With r²SCAN, we obtain for MnCo2In (space group Fm-3m) (remark: doubtful) a mean atomic volume of 14 Å³/atom.